Computed values

## rhombohedral Ga7P3As4 in R3, Te replacing As (site 2 of 2), 1 in 8
LDA results
remark: doubtful: it includes the strain energy of another functional's geometry
ΔE_sub: 1.07 eV

## AgIn5S4Se4 in P-42m, P substituting for Se, 1 in 8
PBEsol results
ΔE_sub: 1.48 eV

## tetragonal CrMnAs in P4/nmm, Fe replacing Mn, 1 in 8
MACE-MPA-0 (machine-learned potential) results
remark: doubtful
ΔE_sub: 0.34 eV

## cubic barium disilicide (BaSi2) in P4_332, Ti replacing Ba, 1 in 8
PET-OMat-S (machine-learned potential) results
ΔE_sub: 2.13 eV

## monoclinic SnSi2Ge3 in P2_1, Al replacing Sn, 1 in 4
PBEsol results
remark: doubtful
ΔE_sub: 0.13 eV

## hexagonal Mn3Al10 in P6_3/mmc, Si replacing Al (13-fold site), 1 in 20
HSE06 results
remark: doubtful
ΔE_sub: 0.63 eV

## trigonal Ba7Al13 in P-3m1, Sr replacing Ba (site 2 of 4), 1 in 14
PBEsol results
ΔE_sub: -0.02 eV

## tetragonal Nb3Si2 in P4/mbm, Na replacing Si, 1 in 12
SevenNet-0 (machine-learned potential) results
ΔE_sub: 4.36 eV

## B11 TiAu in P4/nmm, Sc replacing Au, 1 in 16
PBEsol results
ΔE_sub: 1.04 eV

## trigonal NbSnS3Se in P3m1, As replacing S (site 6 of 6), 1 in 18
r²SCAN+D3(BJ)+SOC results
ΔE_sub: 1.53 eV

## rhombohedral CsGdS2 in R-3m, Ba replacing Cs, 1 in 7
r2SCAN results
remark: doubtful: it includes the strain energy of another functional's geometry
ΔE_sub: -0.23 eV

## RuSn2 in I4/mcm, Sr substituting for Ru, 1 in 8
r²SCAN+SOC results
remark: doubtful: it includes the strain energy of another functional's geometry
ΔE_sub: 0.91 eV

## P-Ti3AlC, Sc replacing Ti, 1 in 24
r2SCAN results
ΔE_sub: 0.22 eV

## tetragonal V5Sb4 in I4/m, Nb replacing vanadium (12-fold site), 1 in 15
OFR2 results
remark: doubtful: it includes the strain energy of another functional's geometry
ΔE_sub: -0.20 eV

## rhombohedral Hf4Zr2C5 in R-3m, Nb replacing Hf (site 1 of 2), 1 in 12
HSE06 results
ΔE_sub: 0.18 eV

## C15 TaCo2 in Fd-3m, La replacing Ta, 1 in 8
PBEsol results
ΔE_sub: 1.84 eV

## hexagonal BaMnCO3F2 in P6_3/m, Cl replacing O, 1 in 18
BLYP results
remark: doubtful: it includes the strain energy of another functional's geometry
ΔE_sub: 4.39 eV

## tetragonal CaMg2Au2 in I4/mmm, Li replacing Mg, 1 in 10
HSE06 results
ΔE_sub: 0.03 eV

## TaMo3S4Se4, Te replacing S (site 2 of 4) in a sheet, 1 in 12
HSE06 results
ΔE_sub: 1.04 eV

## trigonal Mg6Pd2Zn in P-3m1, Sn replacing Mg (next to 3 Mg, 3 Pd and 1 Zn), 1 in 24
mBEEF results
remark: doubtful: it includes the strain energy of another functional's geometry
ΔE_sub: -0.21 eV

## orthorhombic MgZn3Ga2 in Immm, Ca replacing Mg, 1 in 6
r²SCAN+rVV10 results
remark: doubtful: it includes the strain energy of another functional's geometry
ΔE_sub: -1.10 eV

## Sr3SbO6 in R-3, Y substituting for Sr (site 1 of 2), 1 in 12
AM05 results
remark: doubtful: it includes the strain energy of another functional's geometry
ΔE_sub: -4.39 eV

## cubic Ti2Ni in Fd-3m, Ga replacing Ni, 1 in 8
r²SCAN+rVV10 results
ΔE_sub: -0.15 eV

## tetragonal Cs2ZnSnTe4 in I-42m, Pb replacing Sn, 1 in 4
r2SCAN results
ΔE_sub: 0.54 eV